Formula  Symmetry  System  Method  Remark  Result
tetragonal bismuth(III) oxychloride  -  carbon dopant on an oxygen site (CO)  r2SCAN+rVV10 with HSE06 band edges  further charges may be stable  0–0 transition energy for hole capture starting from charge state +2 1.92 eV; relaxation energy for hole capture in charge state +2 0.62 eV; ⟨ħω⟩ (h⁺ capture, initial q = +2) 72 meV; classical barrier ΔEb for non-radiative hole capture in the +2 charge state 0.68 eV; peak emission energy Eem for hole capture at charge +2 (if radiative) 1.30 eV; FWHM at 300 K of the luminescence from hole capture by a centre of charge +2 0.53 eV
β-tellurium(IV) oxide  Pbca  sulfur dopant on an oxygen site (SO), crystallographic site 8c, frac. coords. [0.21, 0.08, 0.67]  r2SCAN+rVV10 with HSE06 band edges  further charges may be stable  (4+/2+) thermodynamic transition level above the valence band edge 0.82 eV; (4+/2+) thermodynamic transition level below the conduction band edge 2.48 eV; (2+/0) thermodynamic transition level above the valence band edge 0.94 eV; (2+/0) thermodynamic transition level below the conduction band edge 2.36 eV
Sc2RuInC(110)  P4/mmm  terminated by half a layer of Sc over RuInC  DFT-r2SCAN  -  shift of the outer Sc atoms toward the vacuum, relative to the slab midplane -0.10 Å
potassium pentachlorooxomolybdate(V)  Pnma  (001) face, terminated by Cl over OCl and Cl, from the bulk band edges  DFT-HSE06  -  EA 4.39 eV
Sr2CuGaO3S  P4/nmm  nitrogen dopant on a sulfur site (NS), at the chemical potential limit most favorable to the defect  r2SCAN with HSE06 band edges  -  formation energy E_f of the defect with charge -1 for a Fermi level at the top of the valence band 4.30 eV
Ba2Ni  P63mc  -  r2SCAN+rVV10  -  distance between the nearest barium and nickel atoms 3.05 Å
BiOS(112)  I4/mmm  terminated by Bi over S, from the bulk band edges  DFT-HSE06  -  EA 3.72 eV
Nb3WSe8  Cm  -  r2SCAN+rVV10  -  out-of-plane distance between a layer's outermost nuclei 3.40 Å; strain ε of the layer when freed from the bulk 0.0 %; bulk interlayer spacing 6.45 Å; shortest interatomic distance between layers 3.64 Å
BaAgSb0.767P0.233  P6_3/mmc  random solid solution  DFT-HSE06  -  calculated E_gap 0.58 eV
YRh3B2  P6/mmm  one rhodium and one yttrium atom with their lattice sites swapped, charge: 0  DFT-r2SCAN  -  energy required to interchange two atoms on nearby lattice sites 3.30 eV
NaTlSn2F6  R3  -  r2SCAN+rVV10  -  cell volume per atom 19.1 A^3/atom
Li8N2Te  I41md  V on Li's site, site 8b at 0 0.15 0.18  DD-RSH-CAM  -  (+/0) thermodynamic transition level above the valence band edge 3.25 eV; donor ionization energy (+/0) 0.73 eV; acceptor ionization energy (0/-) 3.71 eV; (0/-) thermodynamic transition level below the conduction band edge 0.28 eV
Nb2Se9  P-1  selenium monovacancy (VSe), Wyck. 2i, x/a = 0.23, y/b = 0.43, z/c = 0.09  r2SCAN+rVV10 with HSE06 band edges  further charges may be stable; From another starting structure this defect rearranged the whole cell, so a lower form exists, its energies are upper limits, and its levels may be wrong  0–0 transition energy for hole capture starting from charge state -2 0.90 eV; relaxation energy for hole capture in charge state -2 0.31 eV; ⟨ħω⟩ (h⁺ capture, initial q = -2) 12 meV; classical barrier ΔEb for non-radiative hole capture in the -2 charge state 0.28 eV; peak emission energy Eem for hole capture at charge -2 (if radiative) 0.59 eV; FWHM at 300 K of the luminescence from hole capture by a centre of charge -2 0.30 eV
c-diindium trioxide  -  zinc–vacancy complex (ZnIn–VIn)  DFT-HSE06  Zn_In–v_In(-4) may not be converged  binding energy of the complex (isolated defects minus complex) for Fermi level at the conduction band minimum -0.94 eV
Sr3(BO3)P(10-11)  P6_3/mmc  terminated by half a layer of P over Sr  DFT-r2SCAN  -  offset of occupied surface levels above the VB edge 0.54 eV; offset of the empty surface band minimum below the bulk CBM 1.25 eV; average surface stress (fxx + fyy)/2 (positive in tension) 1.2 N/m
wakefieldite (yttrium vanadate)  -  nitrogen dopant on an oxygen site (N_O)  DFT-HSE06  -  ZPL of the conduction-band-to-defect transition (initial charge state 0) 2.33 eV; reorganization energy for electron capture by the q = 0 defect 1.06 eV; mean energy of the phonons coupled to electron capture by a center of charge 0 80 meV; lower limit on the Huang–Rhys factor for electron capture by a center of charge 0 13.2; classical barrier height Eb for radiationless electron capture at defect charge 0 0.38 eV; emission peak energy for radiative electron capture in charge state 0 1.26 eV
B2 ScCu(110)  -  terminated by ScCu over ScCu  DFT-r2SCAN  -  average surface stress (fxx + fyy)/2 (positive in tension) 1.6 N/m
CaCu(101)  P2_1/m  terminated by Cu over 4 Ca  DFT-r2SCAN  -  shift of the outer Cu atoms toward the vacuum, relative to the slab midplane -0.21 Å
Sr3Rh8B6(010)  Fmmm  terminated by Sr3Rh2 over 3 B and, on the other side, terminated by 3 B over 6 Rh  DFT-r2SCAN  -  averaged surface energy E_surf 1.70 J/m^2; mean surface stress (fxx + fyy)/2 (tension positive) 0.9 N/m
BaCu6Ge2S8  Pbcm  sulfur monovacancy (VS), Wyckoff 4d, x = 0.42, y = 0.77, z = 0.25  DD-RSH-CAM  further charges may be stable  (0/2-) thermodynamic transition level above the valence band edge 2.28 eV; (0/2-) thermodynamic transition level below the conduction band edge 0.30 eV
CsTeSe3  P2_1/c  nitrogen dopant on a selenium site (NSe), crystallographic site 4e, x/a = 0.12, y/b = 0.6, z/c = 0.47  r2SCAN+rVV10 with HSE06 band edges  further charges may be stable  free-to-bound emission linewidth at 300 K (electron capture in charge state 0) 0.40 eV
LiGaSi2O6 clinopyroxene  C2/c  phosphorus dopant on a silicon site (PSi)  r2SCAN with HSE06 band edges  The perfect crystal gains by a distortion that a defect or a carrier set off in another calculation, so it is probably unstable at 0 K, and these numbers are for the undistorted form  number of unpaired spins in charge state +1 0.00; number of unpaired spins in charge state 0 1; number of unpaired spins in charge state -1 0.00
SrAu2Al2  P4/nmm  (112) surface, ending in AuAl over Sr2Au2Al2  DFT-r2SCAN  -  average surface stress (fxx + fyy)/2 (positive in tension) 0.7 N/m
Y6Bi2SbTe3(001)  C2/m  terminated by half a layer of Y over Te and Y  r2SCAN+rVV10  -  work function Φ 3.22 eV